Calculated properties

formula	system	method	remark	min. Hf-O bond distance [Å]	maximum bond distance r_max(Hf–O) [Å]	hafnium–nitrogen bond distance to the adsorbate [Å]
hydroxylated monoclinic HfO2(001), with 7.6 bridging OH per nm²	surface Hf atom (bonded to 6 O, and to N of the adsorbate; 0.9 Å below the adsorbate-free surface's top heavy atom) beside the adsorbed product of the step O-H* + Hf(NEtMe)4 → O-Hf(NEtMe)3* + HNEtMe, coverage 0.95 per nm²	r²SCAN+rVV10	the product may have lower forms	2.01	2.47	2.44